First-principles data

compound; symmetry; system; functional; remark; result
Ag2GeS3(100) surface; Imm2; slab thickness = 3.8 Å; r2SCAN; -; conduction band minimum below the vacuum level 3.60 eV
CaPtAl; -; (10-10)-oriented slab, ~12 Å thick, indexed on the ordered crystal's axes, outermost Ca replaced by Mg; PBEsol; doubtful; near-Fermi-level density of states (DOS, window half-width ≈ 0.2 eV) 0.445 states/eV per atom